Computed values

Formula  System  Functional  Remark  Activation barrier from the separately adsorbed reactants [eV]
surface step CH₃NCH* + O* → CH₃NC* + OH* on the (321) face of molybdenum  -  optB88-vdW//rev-vdW-DF2  the same calculation in rev-vdW-DF2 missed its lab check  1.38
the reaction Ru(dmpd)2* + H* → Ru(dmpd)* + Hdmpd* on Ru(0001)  Hdmpd: 2,4-dimethyl-1,3-pentadiene, dmpd: 2,4-dimethylpentadienyl  RPBE//rev-vdW-DF2  the saddle is only one stage's, and another may be higher; DFT didn't follow the whole path  1.27